Compound & Space group & Theory & Remark & Formation energy [eV/atom] & measured \\
\hline
δ-strontium metasilicate & - & HSE06 & doubtful: it includes the strain energy of another functional's geometry & -3.11 & SrSiO3 (C2/c): formation enthalpy = -390.6 kcal/mol \\
Sn$_{2}$SiS$_{4}$ & Cm & HSE06 & - & -0.51 & - \\
In5P2As2Sb & Cm & PBEsol+D3 & doubtful: it includes the strain energy of another functional's geometry & -0.17 & - \\
YAgAl$_{4}$Ge$_{2}$ & R$\bar{3}$m & HSE06 & doubtful: it includes the strain energy of another functional's geometry & -0.31 & - \\
Ga3B4P7 & I-4m2 & HSE06 & - & -0.27 & - \\
BaY4In5 & P4/mmm & WC & doubtful: it includes the strain energy of another functional's geometry & -0.54 & - \\
cubic spinel zinc gallate & - & HSE06 & - & -1.92 & - \\
TiTeSe$_{2}$ & Pm & rev-vdW-DF2 & - & -0.74 & - \\